Compound & Space group & Case & Theory & Remark & Engineering tensile strain at peak stress [%] \\
\hline
cubic SiC & F-43m, no. 216 & under [111] uniaxial tensile stress & RPBE & not checked against measurements & 15 \\